Computed values

rSCAN predicts that monoclinic In2Sc3GaN6 (Cm) (remark: doubtful: it includes the strain energy of another functional's geometry) has an enthalpy of mixing ΔH_mix from the Cm end members InGa2N3 and InSc2N3 of 57.95 meV per atom.

DFT (PBEsol) predicts that monoclinic In2ScGa3N6 (Cm) (remark: doubtful: the cell and its end members may not have kept one structure) has an enthalpy of mixing ΔH_mix from the Cm end members InGa2N3 and InSc2N3 of 24.88 meV per atom.